First-principles data

| Crystal | Space group | Case | Theory | Remark | Vacuum work function [eV] | experiment |
|---|---|---|---|---|---|---|
| manganese aluminum germanide | - | slab model of the (100) surface, about 8 Å thick, with Fe for the outermost Mn | optB86b-vdW | - | 4.7 | - |
| D022 zirconium trialuminide(100) slab | - | 5.9 Å film | r2SCAN | - | 4.2 | ZrAl3 (phase not stated): work function 3.31 eV (1400 K, approximate) |
| orthorhombic TiMo(010) slab | No. 65 | 11.6 Å film | LDA | - | 5.1 | - |
| CoNi2Si6 | Immm | (100) surface, 7.6 Å film | LDA | - | 5.1 | - |
| rhombohedral PdAu(10-10) slab | No. 166 | 5.7 Å film | revPBE | - | 5.0 | - |
| TaGeSi | P3212 | (0001) surface, 11.1 Å film | PBEsol | - | 4.3 | - |
| trigonal TiCoNi2Al2(11-20) slab | No. 156 | 8.2 Å film | vdW-DF2 | - | 4.3 | - |
| bcc molybdenum(001) slab | - | 11.0 Å film | PBEsol | - | 4.0 | work function 4.4 eV (single crystal, (001) face) |
| modified-fluorite ruthenium oxide(110) slab | - | 6.8 Å film | PBEsol | - | 4.9 | RuO2 (tetragonal, P42/mnm): work function 5.2 eV |
| loellingite iron diarsenide(010) slab | - | 17.6 Å film | PBE | doubtful | 4.8 | - |
| orthorhombic IrPtGe2(100) slab | No. 31 | 5.5 Å film | r2SCAN | - | 4.8 | - |
| ZrTiSe2Te2 | - | I_Se (next to 2 Ti and 1 Zr) in a sheet, 12.5% I | PBE | - | 4.8 | - |
| orthorhombic VNbS4(010) slab | No. 65 | 16.6 Å film | PBEsol | - | 5.4 | - |
| SnSiTe | - | Ge_Si in a sheet, 25% Ge | PBEsol | - | 4.9 | - |
| NbTaC2 | P4/mmm | (110) surface, 11.2 Å film | PBE | - | 3.6 | - |
| LaPd2Sb2 | P4/nmm | (100) surface, 4.6 Å film | r2SCAN | - | 4.3 | - |